{"compound": "uncovered (111) face of copper", "system": "surface Cu atom (bonded to 9 Cu, and to B and Cl of the adsorbate; 0.1 Å above the adsorbate-free surface's top heavy atom; one of 3 alike) beside intact adsorbed BCl3, at a coverage of 1.14/nm²", "method": "r2SCAN ΔSCF on r2SCAN+rVV10 geometries", "remark": "its lab check passed, but had no case like this", "BE(Cu 2p3/2) relative to the Fermi edge with single-line experimental calibration [eV]": 932.79, "binding energy offset of the copper 2p3/2 photoemission peak from the substrate's own peak [eV]": -0.01, "initial-state part of BE(Cu 2p3/2) − BE(substrate Cu 2p3/2) [eV]": 0.03, "Cu 2p3/2 core-level shift from the substrate line (final-state part only) [eV]": -0.04}